At the PBE level, Sr2SeIBr (No. 11) shows a net spin moment of 0.00 Bohr magnetons per atom. According to r2SCAN, Cu2CrO5 (No. 88) has a net spin moment of 0.00 Bohr magnetons per atom.